At the HSE06 level, a substitutional Pb impurity at the Ti site (PbTi) (8-fold site) in Sn3Ti5 in P63/mcm, No. 193 (on 1 of 20 sublattice sites) shows an electronic DOS in a window of about ±0.4 eV centered on the Fermi energy of 0.546 states/eV per atom. According to optB86b-vdW, a substitutional N impurity at the C site (N_C) (site 5 of 7) in V3Ta2Hf2C7 in R3m, No. 160 (14.3% N doping) has an electronic DOS in a window of about ±0.4 eV centered on the Fermi energy of 0.387 states/eV per atom. At the r2SCAN level, Fe12Pd3Pt in Im-3m shows an electronic DOS in a window of about ±0.4 eV centered on the Fermi energy of 0.877 states/eV per atom, a spin polarisation near the Fermi level of -71.91 %, a maximum site-projected spin moment of 3.080 Bohr magnetons, a μ_orb of the most magnetic element of 0.051 Bohr magnetons and a mixing energy relative to Fe3Pt and Fe3Pd in the Pm-3m structure of -1.408 meV per atom. According to HISS, a neutral N interstitial in Au12CuIn3 in Amm2 (32-atom cell) has an electronic DOS in a window of about ±0.4 eV centered on the Fermi energy of 0.234 states/eV per atom. According to r2SCAN+SOC, La5Pb3S in P63/mcm has an electronic DOS in a window of about ±0.4 eV centered on the Fermi energy of 0.659 states/eV per atom. According to HSE12, a substitutional W impurity at the Ti site (WTi) in GaTi2C MAX phase in P63/mmc, No. 194 (on 1 of 16 sublattice sites) has an electronic DOS in a window of about ±0.4 eV centered on the Fermi energy of 0.226 states/eV per atom. At the PBEsol level, ZnSnBaSb2 in Cc, No. 9 shows an electronic DOS in a window of about ±0.4 eV centered on the Fermi energy of 0.201 states/eV per atom. At the HSE06 level, a substitutional Y impurity at the La site (YLa) in Au2PdLa3Mg3 in P31m, No. 157 (on 1 of 9 sublattice sites) shows an electronic DOS in a window of about ±0.4 eV centered on the Fermi energy of 0.700 states/eV per atom. At the r2SCAN level, Ta substituting for V in VNi3Se4 in P-43m (1 in 4) shows an electronic DOS in a window of about ±0.4 eV centered on the Fermi energy of 0.845 states/eV per atom. At the PBEsol level, neutral In on the Ag site (InAg) in In2AgSr in Cmcm, No. 63 (supercell of 32 atoms) shows an electronic DOS in a window of about ±0.4 eV centered on the Fermi energy of 0.379 states/eV per atom. According to r2SCAN+SOC, SnGaHf4N2 in P-6m2, No. 187 has an electronic DOS in a window of about ±0.4 eV centered on the Fermi energy of 0.338 states/eV per atom. According to PBEsol, neutral La on the Al site (LaAl) in Al2La6O in Fm-3m, No. 225 (supercell of 36 atoms) has an electronic DOS in a window of about ±0.4 eV centered on the Fermi energy of 1.208 states/eV per atom. At the PBEsol level, a substitutional Fe impurity at the Ru site (FeRu) (next to 8 Al) in Al2Ru5Ta2Ti in P4/mmm, No. 123 (4% Fe doping) shows an electronic DOS in a window of about ±0.4 eV centered on the Fermi energy of 0.452 states/eV per atom. At the r2SCAN+rVV10 level, a substitutional Ga impurity at the Pt site (GaPt) (next to 4 Pd and 8 Pt) in PdPt6Mo in P4/mmm, No. 123 (on 1 of 24 sublattice sites) shows an electronic DOS in a window of about ±0.4 eV centered on the Fermi energy of 0.849 states/eV per atom. According to PBEsol, Mn2Pt5Zn in Pbam has an electronic DOS in a window of about ±0.4 eV centered on the Fermi energy of 0.517 states/eV per atom, a spin polarisation near the Fermi level of 51.75 %, a Voigt–Reuss–Hill shear modulus of 89.78 GPa, a polycrystalline Young's modulus (Hill) of 237.6 GPa, a maximum site-projected spin moment of 3.795 Bohr magnetons and a ν (Hill average) of 0.324. At the r2SCAN+D3(BJ)-ATM level, a neutral Nb vacancy (site 3 of 4) in Nb4MoS10 in R3m (45-atom cell) shows an electronic DOS in a window of about ±0.4 eV centered on the Fermi energy of 0.471 states/eV per atom. At the HSE06 level, NbTiHf2Si8 in Pm, No. 6 shows an electronic DOS in a window of about ±0.4 eV centered on the Fermi energy of 0.278 states/eV per atom. At the HSE06 level, Pd3PtLa4 in Pmm2, No. 25 shows an electronic DOS in a window of about ±0.4 eV centered on the Fermi energy of 0.617 states/eV per atom. At the HSE12s level, neutral Al on the Hf site (AlHf) in Al5CoHf in P4/mmm, No. 123 (supercell of 28 atoms) shows an electronic DOS in a window of about ±0.4 eV centered on the Fermi energy of 0.291 states/eV per atom. According to HSE06, a neutral Ca vacancy in CaCoGa4 in P21/m (24-atom cell) has an electronic DOS in a window of about ±0.4 eV centered on the Fermi energy of 0.436 states/eV per atom. At the r2SCAN+rVV10 level, a substitutional Li impurity at the In site (LiIn) (site 1 of 2) in In3Te4 in R-3m, No. 166 (on 1 of 12 sublattice sites) shows an electronic DOS in a window of about ±0.4 eV centered on the Fermi energy of 0.191 states/eV per atom. According to PBEsol, a substitutional Ag impurity at the Rh site (AgRh) (14-fold site) in Rh5Y2As2 in P4/mmm, No. 123 (on 1 of 20 sublattice sites) has an electronic DOS in a window of about ±0.4 eV centered on the Fermi energy of 0.477 states/eV per atom. According to PBEsol, a neutral Mg vacancy in MgZrCu4 in F-43m (24-atom cell) has an electronic DOS in a window of about ±0.4 eV centered on the Fermi energy of 0.556 states/eV per atom. At the r2SCAN+rVV10 level, substitutional Ge (GeCo) in hcp Co (on 1 of 36 sublattice sites) shows an electronic DOS in a window of about ±0.4 eV centered on the Fermi energy of 0.819 states/eV per atom, a spin polarisation near the Fermi level of -65.94 % and a maximum site-projected spin moment of 1.849 Bohr magnetons. At the MS-PBEl level, V2TiSi6 in C222, No. 21 shows an electronic DOS in a window of about ±0.4 eV centered on the Fermi energy of 0.354 states/eV per atom. At the LDA level, a substitutional Na impurity at the Hf site (NaHf) in Ta3HfC2 in P-3m1, No. 164 (25% Na doping) shows an electronic DOS in a window of about ±0.4 eV centered on the Fermi energy of 0.568 states/eV per atom. According to HISS, Sn4Ag2Ni3Pd3 in P2/m, No. 10 has an electronic DOS in a window of about ±0.4 eV centered on the Fermi energy of 0.233 states/eV per atom. At the BEEF-vdW level, Ni5CoV2 in I4/mmm, No. 139 shows an electronic DOS in a window of about ±0.4 eV centered on the Fermi energy of 1.117 states/eV per atom, a spin polarisation near the Fermi level of 36.59 % and a maximum site-projected spin moment of 0.610 Bohr magnetons. At the PBEsol+D3(BJ) level, ZnSr in Pnma, No. 62 shows an electronic DOS in a window of about ±0.4 eV centered on the Fermi energy of 0.888 states/eV per atom. At the AM05+U level, a substitutional Al impurity at the Pt site (AlPt) in delafossite CoPtO2 (on 1 of 7 sublattice sites) (remark: doubtful) shows an electronic DOS in a window of about ±0.4 eV centered on the Fermi energy of 0.217 states/eV per atom. At the HSE12+SOC level, a neutral O vacancy (VO) (site 1 of 3) in Bi2RuCaO8 in P2/m, No. 10 (supercell of 24 atoms) shows an electronic DOS in a window of about ±0.4 eV centered on the Fermi energy of 0.179 states/eV per atom. According to PBEsol, a substitutional P impurity at the O site (PO) in RuO3 in P6322, No. 182 (on 1 of 18 sublattice sites) has an electronic DOS in a window of about ±0.4 eV centered on the Fermi energy of 0.495 states/eV per atom.